Computed values

formula; system; method; remark; result
6-layer stack of BN in Ab Bc Ab Bc Ab Bc stacking; stacking sequence read from the bottom up, capital letters denote anions; optB86b-vdW; not checked against measurements; "lattice constant (fixed at the lone layer's) 2.510 Å; interlayer binding energy (per interface) 25.67 meV/Å²; electrostatic potential step (vacuum above minus below) 139.4 mV; out-of-plane 2D polarization (positive upward) 1.234 pC/m"
R-stacked bilayer MoSe2 sliding from the AbA BcB to the AbA CaC configuration; out-of-plane pressure of 0.5 GPa, stacking labeled bottom to top, anions in uppercase; rev-vdW-DF2; not checked against measurements; "lattice constant (fixed at the lone layer's) 3.294 Å; change in the electrostatic potential step (vacuum above minus below) 123.4 mV; switchable 2D polarization (half the magnitude of the change in the vertical dipole per area) 0.546 pC/m; 2D elastic constant C11 of one layer 115.6 N/m; 2D elastic constant C12 of one layer 25.0 N/m"
a 4-layer stack of WS2 in AbA CaC BcB CbC stacking; sites lettered from the bottom, anions in capitals; rev-vdW-DF2; not checked against measurements; "lattice constant (fixed at the lone layer's) 3.170 Å; interlayer binding energy (per interface) 22.61 meV/Å²; electrostatic potential step (vacuum above minus below) 122.2 mV; out-of-plane 2D polarization (positive upward) 1.082 pC/m"
a 4-layer stack of MoS2 in AbA BcB CaC AcA stacking; sites lettered from the bottom, anions in capitals; optB86b-vdW; not checked against measurements; "lattice constant (fixed at the lone layer's) 3.161 Å; interlayer binding energy (per interface) 25.26 meV/Å²; electrostatic potential step (vacuum above minus below) -118.9 mV; out-of-plane 2D polarization (positive upward) -1.053 pC/m"
3-layer WSe2 slab with the stacking sequence AbA BcB CbC; stacking sequence read from the bottom up, capital letters denote anions; DFT (LDA); not checked against measurements; "lattice constant (fixed at the lone layer's) 3.252 Å; electrostatic potential step (vacuum above minus below) -65.9 mV; out-of-plane 2D polarization (positive upward) -0.583 pC/m"
stack of α-In2Se3 (fourfold side up), α-In2Se3 (fourfold side down) and α-In2Se3 (fourfold side down) (bottom to top) in AcBbA BaAcB AbBcA stacking; stacking sequence read from the bottom up, capital letters denote anions; optB86b-vdW; not checked against measurements; lattice constant (fixed at the lone layer's) 4.047 Å